Simulation summary

LaAsO₃ (space group No. 160), in the LuAsO₃ lattice | PBEsol0+SOC | computed Eg 5.5 eV
Ti3Al7 (space group C2/m), -2.4% biaxial strain in the (001) plane | r2SCAN | computed Eg 0.0 eV